DFT results

In3Al2GaSe6, nanosheet by HSE06@PBE -> calculated minimum vertical band gap 2.452 eV
PtAgRh3 (space group R3m, #160) by LDA -> average volume per atom 14.1 A^3/atom